First-principles data

Within HSE06 hybrid DFT, substitutional Be in diamond (C) (charge 0, spin 1, about Cs symmetry, nucleus: Be with 4 C at 1.61 to 1.74 Å, part of the defect, 1.74 Å from the atom with the most spin) is found to have an isotropic ⁹Be hyperfine coupling a of 3.36 MHz, an axial ⁹Be hyperfine coupling b (A∥ = a + 2b) of 1.93 MHz, a quadrupole coupling eQVzz/h of ⁹Be of -1.84 MHz, a field-gradient asymmetry η of 0.28, a net spin on the atom (in its Voronoi cell) of 0.232 electrons and a net s spin on the atom (in its PAW sphere) of -0.001 electrons.

A pair made of Be substituting for Si and vanadium substituting for Si in 4H-SiC [P63mc] (4H polytype, charge -2, spin 1/2, on the hexagonal site of Si and the quasi-cubic site of Si, about Cs symmetry, nucleus: Be with 4 C at 1.88 to 1.96 Å, part of the defect, 2.9 Å from the atom with the most spin) was studied in PBEsol on HSE06 geometries, where its isotropic ⁹Be hyperfine coupling a equals 0.45 MHz, its axial ⁹Be hyperfine coupling b (A∥ = a + 2b) equals -0.38 MHz, its quadrupole coupling eQVzz/h of ⁹Be equals 0.49 MHz and its net spin on the atom (in its Voronoi cell) equals -0.004 electrons.

Within DD-PBE0 on HSE06 geometries, a pair made of Be substituting for Al and Ge substituting for Al in w-AlN (charge +1, spin 1/2, about C1 symmetry, nucleus: Be with 3 N at 1.70 to 1.77 Å, part of the defect, 2.56 Å from the atom with the most spin) is found to have an isotropic ⁹Be hyperfine coupling a of 1.52 MHz, an axial ⁹Be hyperfine coupling b (A∥ = a + 2b) of -0.61 MHz, a quadrupole coupling eQVzz/h of ⁹Be of 1.98 MHz and a net spin on the atom (in its Voronoi cell) of 0.008 electrons.